First-principles data

When N at an interstitial site ($\mathrm{N_{i}}$) in B4 ZnO (charge 0, spin 1/2, about Cs symmetry, nucleus: Zn with 1 N at 1.93 Å and 3 O at 1.96 to 1.97 Å, 1.93 Å from the atom with the most spin) is calculated with HSE06 (remark: the isotropic part lacks core polarization), the smallest-magnitude principal value of the ⁶⁷Zn hyperfine tensor is -24.2 MHz, the intermediate-magnitude principal value of the ⁶⁷Zn hyperfine tensor is -25.7 MHz and the ⁶⁷Zn principal hyperfine coupling constant (largest in magnitude) is -28.4 MHz.
We ran HSE06 on a Zn dopant on an Al site neighboring a C dopant on an O site (ZnAl–CO) in α-Al$_2$O$_3$ (charge 0, spin 1/2, about C1 symmetry, nucleus: Zn with 4 O at 1.93 to 2.11 Å, part of the defect, 2.46 Å from the atom with the most spin) (remark: this charge is never the stable one; the isotropic part lacks core polarization) and found that its smallest-magnitude principal value of the ⁶⁷Zn hyperfine tensor is -3.64 MHz, its intermediate-magnitude principal value of the ⁶⁷Zn hyperfine tensor is -4.85 MHz and its ⁶⁷Zn principal hyperfine coupling constant (largest in magnitude) is 6.25 MHz.
When a substitutional Zn impurity neighboring a substitutional Bi impurity (ZnSi–BiSi) in diamond cubic Si (charge 0, spin 1/2, about Cs symmetry, nucleus: Zn with 3 Si at 2.33 to 2.44 Å and 1 Bi at 2.66 Å, part of the defect, 2.44 Å from the atom with the most spin) is calculated with HSE06 (remark: probably depends on the cell's size; the isotropic part lacks core polarization), the smallest-magnitude principal value of the ⁶⁷Zn hyperfine tensor is -0.70 MHz, the intermediate-magnitude principal value of the ⁶⁷Zn hyperfine tensor is -31.1 MHz and the ⁶⁷Zn principal hyperfine coupling constant (largest in magnitude) is -33.2 MHz.